Computed values

crystal	symmetry	case	method	remark	direct multiphonon electron capture cross-section at 300 K, charge state +2 [cm²]
rutile titanium dioxide	P42/mnm, tetragonal	Mo_Ti center, total magnetic moment 0 μB for q = +2 and 1 μB for q = +1	r2SCAN + one-dimensional multiphonon theory with HSE06 coupling	depends on the cell's size; from an extrapolated curve; other routes probably dominate; such values missed their lab check badly, and real capture can be far faster	4.1e-16